First-principles data

Ca2Pd3ZnSn4 [P-4m2] was studied in r2SCAN, where its magnitude of C<sub>Q</sub>(Zn) equals 3.06 MHz and its highest Zn NQR frequency equals 0.918 MHz.